SevenNet-0 (machine-learned potential) gives orthorhombic V₆Mo₃Mn₂Cr (space group Cmmm) an atomic volume of 13 A^3/atom.
SevenNet-0 (machine-learned potential) predicts that trigonal YScCu₂Ga₂ (space group P3̄m1) has a minimum optical phonon frequency ω_min at the Γ point (imaginary modes negative) of 66.31 cm^-1.
HSE06 predicts that tetragonal InSn (space group P4/mmm) (under uniaxial strain of -2% in the [100] direction) (remark: doubtful: the k-mesh, or the interpolation on it, may be too coarse) has an atomic volume of 27 A^3/atom.
r²SCAN+D4 gives monoclinic RbBe₂F₅ (space group C2) (remark: without LO-TO splitting) a highest Γ-point phonon frequency of 973 cm^-1.
BLYP gives MgNiO2 (space group P4/mmm) an electronic density of states near the Fermi level (within about 0.2 eV) of 0.389 states/eV per atom, a ⟨v_F⟩ of 2.612 10⁵ m/s, a spin polarization near the Fermi level of -18.19 % and a maximum local spin moment of 1.403 μ_B.
HSE06 predicts that trigonal Ti₃TaIn₂C₂ (space group P3m1) has an electronic density of states near the Fermi level (within about 0.2 eV) of 0.230 states/eV per atom.
PBEsol predicts that trirutile ZnTa₂O₆ has an elastic-constant Debye temperature T_D of 468.5 K.
DD-RSH-CAM predicts that CaSnO3 (space group R-3) (+2% biaxial strain in the (0001) plane) has a computed minimum direct energy gap of 6.179 eV.
PBEsol gives trigonal ordered Na₀.₅K₀.₅Se₀.₅S₀.₅ (space group P3m1) a ΔE_f of -0.8 eV atom⁻¹.
LDA predicts that cubic ZrPtGe (space group F4̄3m) has a ΔE_f of -1.0 eV atom⁻¹.
SCAN+rVV10 gives trigonal Al₂BPAs₂ (space group P3m1) (external pressure of 9 GPa) a computed energy band gap of 0.7 eV.
r2SCAN gives orthorhombic BePb₂S₃ (space group Immm) a ΔE_f of -0.5 eV atom⁻¹.
r2SCAN gives trigonal Pt₂AgS₃ (space group P3̄m1) an atomic volume of 19 A^3/atom.
HSE06 gives trigonal K₃HCl₂ (space group P3̄m1) (under uniaxial strain of +1.5% in the [112̄0] direction) a computed minimum direct energy gap of 5.266 eV.
PET-MAD-S 1.6 (machine-learned potential) predicts that rhombohedral WTiC₂ (space group R3̄m) has an atomic volume of 10 A^3/atom.
r²SCAN+SOC predicts that monoclinic WTeSe₄ (space group P2/m) (remark: doubtful: it includes the strain energy of another functional's geometry) has a TeSe₂–WSe₂ mixing energy (R3̄m endmembers as reference) of 59.87 meV/atom.
vdW-DF gives trigonal ZrHf₂S₂Se₄ (space group P3m1) a ΔE_f of -1.6 eV atom⁻¹.
MACE-MPA-0 (machine-learned potential) gives Au2Cu2SnSb (space group I4mm) (-2% biaxial strain in the (001) plane) (remark: without LO-TO splitting) a highest Γ-point phonon frequency of 156 cm^-1.
AM05 gives rhombohedral Hf₂Cr₃Mn (space group R3̄m) (under uniaxial strain of +1.2% in the [112̄0] direction) an electronic density of states near the Fermi level (within about 0.2 eV) of 0.704 states/eV per atom, an energy difference ΔE with respect to the unstrained lattice of 1.244 meV/atom and a uniaxial stress (+ tensile, − compressive) of 2.441 GPa.
r²SCAN+rVV10 predicts that monoclinic PbGe₄O₉ (space group C2) has a computed energy band gap of 4.3 eV.
PET-OMAD-S+D3(BJ) (machine-learned potential) gives orthorhombic SrLu₂O₄ (space group Cmcm) a direction-averaged lattice contribution to the thermal conductivity at room temperature of 3.164 W/m·K and an average lattice thermal conductivity of the isotopically pure crystal at room temperature of 3.167 W/m·K.
PET-MAD-S 1.6 (machine-learned potential) predicts that tetragonal BaYSe₂F (space group P4/mmm) (-2% equibiaxial strain in (001)) has an atomic volume of 26 A^3/atom.
r2SCAN predicts that WPd2 (space group I4/mmm) has an electronic density of states near the Fermi level (within about 0.2 eV) of 0.650 states/eV per atom, a ⟨v_F⟩ of 1.978 10⁵ m/s, a Drude plasma energy ħω_p averaged over directions of 2.027 eV, a Drude ħω_p (ab-plane component) of 2.015 eV, an unscreened plasma frequency along c of 2.049 eV and a c-axis resistivity scaling figure of merit (ρ_0λ) of 27.69 10⁻¹⁶ Ω m².
optB86b-vdW predicts that orthorhombic Al₃NP₂ (space group C222) (remark: doubtful: it includes the strain energy of another functional's geometry) has a ΔE_f of -0.8 eV atom⁻¹.